DFT results

ωB97M-V//ωB97X-D3(BJ) predicts that the gas-phase dissociation tBuSH⁻ (in loosely held pieces) → (CH3)2CSH + CH3⁻ (parent molecule: tert-butanethiol) (remark: not checked against measurements; the ion is at best metastable) has a dissociation energy at 0 K of 2.95 eV.
ωB97M-V//r2SCAN+rVV10 predicts that the reaction O-SiHCl2* + H2O → O-SiHCl(OH)* + HCl (co-reactant's ligand exchange; following O-H* + SiHCl3 → O-SiHCl2* + HCl; the grafted Si is bonded to one O of the surface) on amorphous InGaZnO4 with 6.9×10¹⁴ OH/cm² (1.16 nm² supercell) (remark: not checked against measurements; one patch of a glass that a learned potential made) has an adsorption energy before reaction (negative if bound) of -0.72 eV, a reaction energy (from the separated reactants to the separated products) of -0.16 eV, a reaction energy (from the separated reactants to the separated products, at the best site found) of -0.34 eV, a reaction energy (from the separated reactants to the adsorbed products, before desorption) of -0.20 eV and a desorption energy of the gaseous product of 0.04 eV.
transition-state theory on r2SCAN-D4//PBE0-D3(BJ) gives the gas-phase reaction ZnH(OEt) → Zn + EtOH (remark: not checked against measurements) a log10 of the high-pressure rate constant in s⁻¹ (200 °C) of -13.8, a log10 of the high-pressure rate constant in s⁻¹ (300 °C) of -9.0 and a log10 of the high-pressure rate constant in s⁻¹ (400 °C) of -5.6.
HSE06-D3(BJ)//r2SCAN+rVV10 with a CCSD(T) cluster correction gives the reaction Ge2H6(g) → GeH3* + GeH3* (dissociative adsorption; GeH3 goes to the Si atom and GeH3 to the Ge atom) at two bonded surface atoms (bare Si and bare Ge) on otherwise H-terminated Si(110) (1.25 nm² supercell) (remark: r2SCAN+rVV10 missed its lab check on barriers) an activation barrier (from the adsorbed state) of 0.70 eV, a transition-state energy (relative to the separated reactants) of 0.18 eV and an overall barrier (largest rise from any state to a later one) of 0.70 eV.
PBEsol ΔSCF on r2SCAN+rVV10 geometries gives a surface Ru atom (bonded to 6 Al and 4 Ru, and to C of the adsorbate; 0.1 Å above the adsorbate-free surface's top heavy atom; Ru-Al 2.53 to 2.67 Å, Ru-Ru 2.93 to 3.08 Å, Ru-adsorbate C 1.87 Å) beside reacted W(CO)6 (split into C4O4W (on Al and Ru) and 2 × CO (on Ru)) on clean (110) surface of RuAl (surface concentration Γ = 1.00 nm⁻²) (remark: its lab check passed, but had no case like this; its calibration, in a metal, may not carry over; other products may be lower) a core-level Ru 3d5/2 binding energy (from the Fermi level, calibrated to one measured line) of 279.21 eV.
harmonic transition-state theory on r2SCAN+rVV10//rev-vdW-DF2 gives the reaction SiCl2* → SiCl* + Cl* on Mo(110) precovered with 14.3 Si per nm² (1.12 nm² cell) (remark: the same calculation in rev-vdW-DF2 missed its lab check on clean surfaces' barriers) a log10 of the backward rate constant in s⁻¹ (300 °C, per site at unit coverages) of 4.1 and a log10 of the reaction probability per collision from the gas (300 °C) of 0.0.
r2SCAN+rVV10 gives H2 adsorbed on amorphous Al2O3 at 7.2 OH per nm² with surface O-WCl4* formed via O-H* + WCl5 → O-WCl4* + HCl (surface cell area 1.11 nm²) (remark: one patch of a glass that a learned potential made; the precursor's own reaction is doubtful; the slab has a lower form) a change in the cell's dipole moment on adsorption (positive if its positive end points outward) of 0.07 e Å, a zero-point correction to the adsorption energy of 0.10 eV and a harmonic entropy of adsorption (250 °C, 1 bar) of -99 J/(mol K).
ωB97M-V//ωB97X-D3(BJ) predicts that the gas-phase dissociative ionization e⁻ + Cu(NMe2) → Cu + NMe2⁺ + 2 e⁻ (remark: not checked against measurements; unsure, as CCSD(T) disagrees; a ground state's spin is unsure; the ion is taken intact, though it has a lower isomer) has a thermochemical threshold energy at 0 K of 10.69 eV.
r2SCAN on r2SCAN+rVV10 geometries gives a C atom (in C9H9O3Ru; bonded to O and Ru, and to Pt of the surface; one of 2 alike) of the adsorbed product of the step Ru(dmbd)(CO)3 → C9H9O3Ru* + H* (Ru(dmbd)(CO)3 dissociates at a C-H bond of one of the diene's methyls; dmbd = 2,3-dimethylbutadiene) on bare Pt(111) slab (surface concentration Γ = 0.94 nm⁻²) (remark: the program warned about the relaxation's electronic state; the product may have lower forms) a Bader charge of C (ground state) of 0.90 e, a Bader charge of C (with the core hole, counting its charge) of 0.20 e, an adsorbate's gain of Bader electrons with the core hole (which overstates the charge transfer) of 1.03 and a range of the initial-state C 1s shifts over the like atoms (highest less lowest) of 0.18 eV.
DFT-HSE06 gives F on O's site next to a vacancy of O in monoclinic HfO2 (space group P21/c) (in its lowest form at each charge) (remark: its two charges lie on unlike sites or axes; not checked against measurements) a transition level above valence band (+1/0) of 5.01 eV, a pressure coefficient of the transition level's height above the valence band (+1/0) of 3 meV/GPa and a pressure coefficient of the transition level's depth below the conduction band (+1/0) of -3 meV/GPa.
B3LYP-D4/C-PCM with no outer waters predicts that aqueous [In(NH3)5(H2O)]³⁺ (octahedral, singlet) has a O-H bond length of the most positive H of 0.972 Å, a zero-point energy of 567.4 kJ/mol and a coordination number of In of 6.
ωB97M-V//ωB97X-D3(BJ) gives bond cleavage in the gas-phase B(SiH3) anion yielding neutral B and the SiH3 anion (remark: not checked against measurements) a dissociation energy at 0 K of 2.04 eV.
DFT-r2SCAN gives N on C's site next to N on C's site in 4H-SiC (space group P63mc) (4H polytype, charge 0, Cs symmetry, local vibrational mode: the highest of 2, in a phonon gap) a share of the mode's kinetic energy (on the defect's N with the longer distance to its nearest Si) of 0.53, a share of the mode's kinetic energy (on a Si 1.83 Å from the defect's N) of 0.09, a share of the mode's kinetic energy (on a Si 1.84 Å from the defect's N) of 0.07, a share of the mode's kinetic energy (on a nearby C) of 0.07 and an angle of the motion from the c axis (for the defect's N with the longer distance to its nearest Si) of 81 degrees.
rev-vdW-DF2 gives an adlayer of atomic Co on Co/Si-terminated CoSi2(110) (1.21 nm² cell) (remark: not checked against measurements; lies above a mixture of thinner and denser layers in rev-vdW-DF2) a mean formation energy per adsorbate (7.4 per nm², against Co(s)) of -0.29 eV and a mean formation energy per adsorbate (12.4 per nm², against Co(s)) of 0.14 eV.
r2SCAN+rVV10 predicts that the rutile modification of TiO2 ((100) film clamped to the lattice of IrO2, space group Pnn2) (remark: not checked against measurements) has a share of O in the valence band edge of 1, a share of Ti in the conduction band edge of 0.95 and a share of O in the conduction band edge of 0.05.
DD-RSH-CAM gives a titanium dopant on an aluminum site (Ti_Al) in monoclinic InAl7N8 (space group Cm, monoclinic) (atomically ordered alloy, substitution at the 4b Wyckoff site, 4 neighbouring N atoms, average site–N distance 1.90 Å) (remark: less sure for a partly filled d or f shell; a charge may not be stable; this method missed its lab check) a transition level above valence band (0/-1) of 5.19 eV and a transition level below conduction band (0/-1) of 0.04 eV.
r2SCAN+rVV10 predicts that the reaction C4H12NSi* + NH3 → C4H14N2Si + H* at a full inhibitor layer of bis(dimethylamino)dimethylsilane (bound by SiMe2(NMe2)2 + H* → SiC4H12N* + C2H7N; 0.7 per nm²) on methylated amorphous SiO2 (a model of SiOCH), with 2.8 Si-CH3 and 1.4 OH per nm² (1.45 nm² cell) (remark: this method missed its lab check on layers' densities and losses; one patch of a glass that a learned potential made; the slab may have a lower form) has an activation barrier (from the adsorbed state) of 1.47 eV, a transition-state energy (relative to the separated reactants) of 1.10 eV, a reaction energy (from the separated reactants to the adsorbed products) of 0.22 eV, a reaction energy (from the separated reactants to the separated products) of 1.14 eV and a desorption energy of the gaseous product of 0.93 eV.
optB88-vdW//r2SCAN+rVV10 predicts that the reaction RuO4 → RuO3* + O* at a full inhibitor layer of ethanethiol (bound by EtSH → C2H5S* + ½ H2; 6.3 per nm²) on Ru(0001) (clean surface) (surface cell area 1.57 nm²) (remark: not checked against measurements; the inhibitors move aside, over an unknown barrier; the top may be a constrained point on the way into the layer) has a transition-state energy (relative to the separated reactants) of -0.35 eV and a shift of the transition-state energy by the inhibitor (inhibited less uninhibited surface, each at its best site) of 4.21 eV.
r2SCAN + a Boltzmann size-effect model predicts that Pt2CuIn (space group P4/mmm) ((001) top surface, current along [100], single crystal with fully diffuse surfaces) (remark: not checked against measurements; its bulk resistivity comes from a calculation that missed its lab check) has a thin-film resistivity at 295 K (5 nm thick) of 24.6 μΩ cm, a thin-film resistivity at 295 K (10 nm thick) of 17.9 μΩ cm and a thin-film resistivity at 295 K (20 nm thick) of 13.8 μΩ cm.
DFT (LDA) gives wurtzite AlN with 25% Sc on the cation sublattice (Al36Sc12N48 SQS (one configuration), (0001) film strained biaxially by -2%, homogeneous +P to -P or reverse switching through the layered hexagonal structure) (remark: the same calculation in r2SCAN+rVV10 missed its lab check; real films switch at far lower fields) an intrinsic coercive field from the path's steepest slope (forward) of 33.9 MV/cm and an intrinsic coercive field from the path's steepest slope (backward) of 33.5 MV/cm.
DFT-HSE06 predicts that yttrium adatom on a free-standing trigonal-prismatic (2H) MoS2 monolayer (remark: the same atoms are lower as another defect; not checked against measurements) has a formation energy when neutral (from hcp Y) of 1.90 eV.
CCSD(T)//ωB97X-D3(BJ) predicts that the gas-phase electron–CH2OH collision process yielding the HOCH⁺ fragment ion, a neutral H atom and 2 free electrons (parent molecule: hydroxymethyl radical) (remark: not checked against measurements) has a thermochemical threshold energy at 0 K of 12.34 eV.
RPBE + dilute-defect thermodynamics gives a native zirconium interstitial (Zr_i) in orthorhombic zirconium disilicide (space group Cmcm, orthorhombic) (remark: not checked against measurements; a host atom left its site as it relaxed) an effective formation energy at low temperature (stoichiometric crystal) of 5.99 eV.
CCSD(T)//ωB97X-D3(BJ) gives the gas-phase abstraction WOCl4 + H → WOCl3 + HCl (remark: the same calculation in ωB97M-V missed its lab check on activation energies; strong spin-orbit coupling is left out; its basis overbinds saddles with such heavy atoms, so the barrier is probably too low) an activation enthalpy at 298 K (from separated reactants, doublet path) of 9.5 kJ/mol.
rev-vdW-DF2 on r2SCAN+rVV10 geometries predicts that the reaction Si-C + H2 → Si-H + H-C of one molecule with one Si-C bond in amorphous SiOCN (hydrogen content 11 at.%, cell composition Si40O40N18C10H14) (one bond chosen for product stability, 1.98 Å long, coordination 3 O + 1 C at the attacked Si and 2 H + 2 Si at the leaving C, angles to the bond at that C 101°, 102°, 140°) (remark: barely checked against measurements; the glass is a bond-switching model; other bonds change too; probably about 0.2 eV too low, to judge by coupled cluster on molecules) has a transition-state energy (relative to the free gas and the empty glass) of 2.15 eV and an activation barrier (from the molecule's lowest state beside the bond) of 2.31 eV.
ωB97M-V//ωB97X-D3(BJ) predicts that the electron-impact fragmentation of SiCl3(SH) gas into the positive ion SiCl3⁺ and the negative ion SH⁻ (remark: not checked against measurements) has a thermochemical threshold energy at 0 K of 9.35 eV.
r2SCAN+rVV10 gives ZrO2 (polar orthorhombic, Pca2_1) co-doped with Al on 6.25% and Sc on 6.25% of cation sites, with charge-compensating vacancies on 3.12% of the O sublattice (relaxed lattice parameters and positions (zero stress), one Zr28Al2Sc2O62 SQS, no configurational averaging) (remark: a more distorted form of the stress-free polar phase is lower) an effective coordination number of Al of 4.8, a mean bond length of Al of 1.882 Å, an effective coordination number of Zr of 6.4, a mean bond length of Zr of 2.133 Å, an effective coordination number of Sc of 6.4 and a mean bond length of Sc of 2.137 Å.
r2SCAN-D4//ωB97X-D3(BJ) gives the gas-phase electron–SeH(SH) collision process yielding the Se(SH)⁺ fragment ion, a neutral H atom and 2 free electrons (remark: not checked against measurements; a ground state's spin is unsure) a thermochemical threshold energy at 0 K of 11.78 eV.
RPBE predicts that a supported Pd_6 cluster on bare WC(0001), W-terminated (lowest total energy among the structures sampled, no cluster-surface reaction) (remark: the same calculation in r2SCAN+rVV10 missed its lab check; a larger cell may hold a lower, longer shape; this method wrongly makes the bulk metal magnetic) has an energy per atom relative to the bulk metal of -0.75 eV.
RPBE//rev-vdW-DF2 gives AlI* + H* → HI* + Al* on Al3Ta(110) (Al termination) (remark: this method puts whole depositions too far uphill; the surface itself rearranges) a reaction energy (each species adsorbed separately) of 0.94 eV.
r2SCAN+rVV10 predicts that one Pd atom on free-standing monolayer 1T-ZrS2 with one S vacancy in the upper face (remark: this method missed its lab check) has a binding energy (at its deepest site, against the free atom, positive if bound) of 4.75 eV, an energy relative to the free atom (at the transition state for passing through) of -2.66 eV, an energy relative to bulk Pd (at its deepest site) of -0.31 eV, an energy relative to bulk Pd (at the transition state for passing through) of 1.78 eV, an energy relative to an adatom on the pristine sheet (at its deepest site) of -0.80 eV and an energy relative to an adatom on the pristine sheet (at the transition state for passing through) of 1.29 eV.
r2SCAN+rVV10 gives polar o-HfO2 co-doped on the cation sublattice with Al (12.5%) and Ta (12.5%) (stress-free cell, one SQS of composition Hf24Al4Ta4O64, uniform +P to -P reversal, polar ↔ spacer layers) (remark: this method missed its lab check; real films switch at far lower fields) an intrinsic coercive field from the path's steepest slope (forward) of 10.3 MV/cm and an intrinsic coercive field from the path's steepest slope (backward) of 7.8 MV/cm.